Calculated properties

crystal & symmetry & case & functional & remark & result \\
\hline
tetragonal SrTiO3 & I4/mcm & Tc on Ti's site, charge 0, spin 3/2, about C1 symmetry, nucleus: Tc with 6 O at 1.97 to 2.00 Å, part of the defect and with the most spin & PBEsol on HSE06 geometries & not checked against measurements; some of the distortion may be the host's own; the sign means little, as η is near 1 & C_Q(⁹⁹Tc) 0.61 MHz \\
B4 zinc(II) oxide & - & Tc at the Zn position, charge +3, spin 1, about C3v symmetry, nucleus: Tc with 5 O at 1.83 to 2.11 Å, part of the defect and with the most spin & HSE06 & not checked against measurements & C_Q(⁹⁹Tc) 47.2 MHz; asymmetry parameter of the electric-field-gradient (EFG) tensor 0.00 \\
monoclinic hafnium(IV) oxide & P2$_{1}$/c & technetium dopant on a hafnium site, charge 0, spin 3/2, about C1 symmetry, nucleus: Tc with 6 O at 1.93 to 2.16 Å, part of the defect and with the most spin & HSE06 & not checked against measurements & C_Q(⁹⁹Tc) -10.1 MHz; asymmetry parameter of the electric-field-gradient (EFG) tensor 0.11 \\